Computed values

With PBEsol ΔSCF on r2SCAN+rVV10 geometries, we obtain for a surface Ga atom (bonded to 3 As, and to Si of the adsorbate; 0.2 Å below the adsorbate-free surface's top heavy atom) beside the adsorbed product of the step Si2Cl6 → SiCl3* + SiCl3* (SiCl3 = trichlorosilyl) on pristine GaAs (110) facet (areal coverage of 0.74 per square nanometer) (remark: its lab check passed, but had no case like this; its calibration, in a metal, may not carry over; the product may have lower forms) a core-level Ga 2p3/2 binding energy (from the vacuum level of the adsorbate-free surface, calibrated to one measured line) of 1121.70 eV.